EAM (force field) predicts that Ag3Co (space group No. 139) (remark: not the ground state) has a Hill shear modulus of 43.90 GPa, a modulus of elasticity (Hill average) of 118.0 GPa, a C11 of 156.5 GPa, a C12 of 113.1 GPa, a C13 of 108.4 GPa and a C33 of 160.8 GPa.
PET-OMAD-S (machine-learned potential) predicts that Al5As4Sb (space group No. 119) has a Hill shear modulus of 33.91 GPa, a modulus of elasticity (Hill average) of 86.14 GPa, a C11 of 112.8 GPa, a C12 of 26.74 GPa, a C13 of 47.41 GPa and a C33 of 93.22 GPa.
MACE-MPA-0+D3(BJ) (machine-learned potential) gives Lu2HfZrN2O4 (space group No. 5) a Hill shear modulus of 83.69 GPa, a modulus of elasticity (Hill average) of 216.8 GPa, a ν_VRH of 0.296, a longitudinal sound speed in the polycrystalline material of 5.606 km s⁻¹, a polycrystalline transverse sound velocity of 3.020 km s⁻¹ and a θD from elastic constants of 428.2 K.
PBEsol predicts that FeRuGa6 (space group No. 31) has a Hill shear modulus of 69.85 GPa, a modulus of elasticity (Hill average) of 175.3 GPa, a Γ-point frequency of the computational cell's topmost phonon branch of 336.3 1/cm, an energy relative to the composition-weighted average of FeGa3 and RuGa3 in their P42/mnm forms of 5.251 meV atom⁻¹, a ν_VRH of 0.255 and a longitudinal sound speed in the polycrystalline material of 5.397 km s⁻¹.
PET-OMAD-S (machine-learned potential) predicts that In4AlP5 (space group No. 119) has a Hill shear modulus of 32.50 GPa, a modulus of elasticity (Hill average) of 84.17 GPa, a C11 of 118.7 GPa, a C12 of 32.56 GPa, a C13 of 54.67 GPa and a C33 of 94.74 GPa.
PBEsol predicts that BaCaAu2P2 (space group No. 164) has a Hill shear modulus of 38.17 GPa, a modulus of elasticity (Hill average) of 97.37 GPa, a C11 of 154.7 GPa, a C12 of 57.45 GPa, a C13 of 44.57 GPa and a C33 of 83.16 GPa.
PET-OMat-S (machine-learned potential) predicts that HgZn2S2Se (space group No. 44) has a Hill shear modulus of 24.41 GPa, a modulus of elasticity (Hill average) of 64.23 GPa, a ν_VRH of 0.315, a longitudinal sound speed in the polycrystalline material of 4.018 km s⁻¹, a polycrystalline transverse sound velocity of 2.086 km s⁻¹ and a θD from elastic constants of 243.0 K.
PET-MAD-S 1.6 (machine-learned potential) gives Ag2HgSnS3Se (space group No. 8) a Hill shear modulus of 12.11 GPa, a modulus of elasticity (Hill average) of 33.42 GPa, a ν_VRH of 0.380, a longitudinal sound speed in the polycrystalline material of 3.288 km s⁻¹, a polycrystalline transverse sound velocity of 1.446 km s⁻¹ and a θD from elastic constants of 165.2 K.
PBEsol gives Li5CuO4 (space group No. 12) a Hill shear modulus of 45.44 GPa, a modulus of elasticity (Hill average) of 115.5 GPa, a ν_VRH of 0.271, a longitudinal sound speed in the polycrystalline material of 7.090 km s⁻¹ and a polycrystalline transverse sound velocity of 3.974 km s⁻¹.
PET-OMat-S (machine-learned potential) gives MgHg2S3 (space group No. 9) a Hill shear modulus of 17.60 GPa, a modulus of elasticity (Hill average) of 47.34 GPa, a ν_VRH of 0.345, a longitudinal sound speed in the polycrystalline material of 3.630 km s⁻¹, a polycrystalline transverse sound velocity of 1.765 km s⁻¹ and a θD from elastic constants of 200.4 K.
MACE-MPA-0 (machine-learned potential) gives CuInSn2O6 (space group R3) a Hill shear modulus of 46.03 GPa, a modulus of elasticity (Hill average) of 121.5 GPa, a C11 of 236.6 GPa, a C12 of 121.7 GPa, a C13 of 65.11 GPa and a C33 of 121.1 GPa.
PET-OMat-S (machine-learned potential) predicts that Yb2AgRu3Si4 (space group No. 21) has a Hill shear modulus of 65.66 GPa, a modulus of elasticity (Hill average) of 170.9 GPa, a Γ-point frequency of the computational cell's topmost phonon branch of 453.5 1/cm, an energy relative to the composition-weighted average of YbRu2Si2 and YbAg2Si2 in their I4/mmm forms of 41.72 meV atom⁻¹, a ν_VRH of 0.302 and a longitudinal sound speed in the polycrystalline material of 5.176 km s⁻¹.
PBEsol gives CuGaBr4 (space group No. 82) a Hill shear modulus of 6.62 GPa, a modulus of elasticity (Hill average) of 15.79 GPa, a C11 of 13.59 GPa, a C12 of 1.55 GPa and a C13 of 8.93 GPa.
rVV10 gives PtZr2S3Se3 (space group No. 156) a Hill shear modulus of 25.55 GPa, a modulus of elasticity (Hill average) of 63.47 GPa, a C11 of 129.8 GPa, a C12 of 32.04 GPa and a C13 of 15.69 GPa.
HSE06 gives La2GaSi2 (space group No. 127) a Hill shear modulus of 36.78 GPa, a modulus of elasticity (Hill average) of 91.84 GPa, a C11 of 67.73 GPa, a C12 of 44.64 GPa, a C13 of 55.97 GPa and a C33 of 141.2 GPa.
PET-OMAD-S (machine-learned potential) gives CsRbTe (space group No. 216) a Hill shear modulus of 4.58 GPa, a modulus of elasticity (Hill average) of 12.14 GPa, a C11 of 18.80 GPa, a C12 of 7.95 GPa, a C44 of 4.09 GPa and a ν_VRH of 0.325.
PET-OMat-S (machine-learned potential) predicts that BaSc3Al8 (space group P3m1) has a Hill shear modulus of 45.15 GPa, a modulus of elasticity (Hill average) of 109.9 GPa, a C11 of 139.0 GPa, a C12 of 37.38 GPa, a C13 of 40.06 GPa and a C33 of 84.18 GPa.
PBEsol gives Ti2N2S (space group No. 139) a Hill shear modulus of 37.10 GPa, a modulus of elasticity (Hill average) of 102.6 GPa, a C11 of 188.8 GPa, a C12 of 141.9 GPa, a C13 of 107.5 GPa and a C33 of 219.3 GPa.
PBEsol gives Zr3IrNi2Zn3 (space group No. 189) a Hill shear modulus of 52.87 GPa, a modulus of elasticity (Hill average) of 142.3 GPa, a C11 of 242.6 GPa, a C12 of 123.7 GPa, a C13 of 132.4 GPa and a C33 of 157.8 GPa.
PBEsol gives BaIn2PbO6 (space group No. 148) a Hill shear modulus of 38.26 GPa, a modulus of elasticity (Hill average) of 99.61 GPa, a C11 of 185.8 GPa, a C12 of 72.97 GPa and a C13 of 37.56 GPa.
MACE-MPA-0 (machine-learned potential) predicts that ZrNbMoPd (space group No. 216) has a Hill shear modulus of 40.11 GPa, a modulus of elasticity (Hill average) of 111.9 GPa, a C11 of 231.6 GPa, a C12 of 151.4 GPa, a C44 of 40.12 GPa and a ν_VRH of 0.395.
PET-MAD-S 1.6 (machine-learned potential) gives Tl2CdSnTe3Se (space group No. 8) a Hill shear modulus of 10.75 GPa, a modulus of elasticity (Hill average) of 28.79 GPa, a ν_VRH of 0.339, a longitudinal sound speed in the polycrystalline material of 2.452 km s⁻¹, a polycrystalline transverse sound velocity of 1.209 km s⁻¹ and a θD from elastic constants of 128.5 K.
SevenNet-0 (machine-learned potential) gives Hf2NiSi2 (space group No. 71) a Hill shear modulus of 57.95 GPa, a modulus of elasticity (Hill average) of 155.7 GPa, a ν_VRH of 0.343, a longitudinal sound speed in the polycrystalline material of 4.922 km s⁻¹, a polycrystalline transverse sound velocity of 2.406 km s⁻¹ and a θD from elastic constants of 321.7 K.
MACE-MPA-0+D3(BJ) (machine-learned potential) gives AgHg2InSe2S2 (space group Fmm2) a Hill shear modulus of 9.47 GPa, a modulus of elasticity (Hill average) of 26.71 GPa, a Γ-point frequency of the computational cell's topmost phonon branch of 279.6 1/cm, an energy relative to the composition-weighted average of AgHg2InS4 and AgHg2InSe4 in their I-42m forms of 4.233 meV atom⁻¹, a ν_VRH of 0.411 and a longitudinal sound speed in the polycrystalline material of 3.100 km s⁻¹.
SevenNet-l3i5 (machine-learned potential) predicts that Lu3AgO6 (space group No. 2) has a Hill shear modulus of 62.21 GPa, a modulus of elasticity (Hill average) of 163.4 GPa, a ν_VRH of 0.313, a longitudinal sound speed in the polycrystalline material of 4.969 km s⁻¹, a polycrystalline transverse sound velocity of 2.591 km s⁻¹ and a θD from elastic constants of 366.5 K.
SevenNet-0+D3(BJ) (machine-learned potential) gives Rb2LiRhBr6 (space group P-3m1) a Hill shear modulus of 3.62 GPa, a modulus of elasticity (Hill average) of 9.96 GPa, a C11 of 24.46 GPa, a C12 of 11.56 GPa, a C13 of 5.23 GPa and a C33 of 28.71 GPa.
MACE-MPA-0 (machine-learned potential) gives Hf3PbC (space group Cmcm) a Hill shear modulus of 65.41 GPa, a modulus of elasticity (Hill average) of 169.9 GPa, a ν_VRH of 0.299, a longitudinal sound speed in the polycrystalline material of 4.115 km s⁻¹, a polycrystalline transverse sound velocity of 2.204 km s⁻¹ and a θD from elastic constants of 276.5 K.
SevenNet-l3i5 (machine-learned potential) gives PdIn2 (space group No. 225) a Hill shear modulus of 15.04 GPa, a modulus of elasticity (Hill average) of 42.29 GPa, a C11 of 93.61 GPa, a C12 of 65.48 GPa, a C44 of 15.73 GPa and a ν_VRH of 0.406.
MACE-MPA-0 (machine-learned potential) gives BeZn4S4Te (space group No. 160) a Hill shear modulus of 25.97 GPa, a modulus of elasticity (Hill average) of 68.61 GPa, a C11 of 97.41 GPa, a C12 of 50.08 GPa, a C13 of 37.67 GPa and a C33 of 130.8 GPa.
PET-OMat-S (machine-learned potential) gives BaCaZnCd (space group No. 216) a Hill shear modulus of 14.43 GPa, a modulus of elasticity (Hill average) of 35.92 GPa, a C11 of 41.54 GPa, a C12 of 14.44 GPa, a C44 of 15.04 GPa and a ν_VRH of 0.245.
PBEsol predicts that CuAu-ordered CuInS2 (space group P-4m2) has a Hill shear modulus of 26.37 GPa, a modulus of elasticity (Hill average) of 70.94 GPa, a C11 of 124.2 GPa, a C12 of 41.73 GPa, a C13 of 64.98 GPa and a C33 of 96.68 GPa.
PET-OMat-S+D3(BJ) (machine-learned potential) gives In2SSeTe (space group No. 8) a Hill shear modulus of 13.28 GPa, a modulus of elasticity (Hill average) of 33.84 GPa, a ν_VRH of 0.274, a longitudinal sound speed in the polycrystalline material of 2.869 km s⁻¹, a polycrystalline transverse sound velocity of 1.600 km s⁻¹ and a θD from elastic constants of 170.7 K.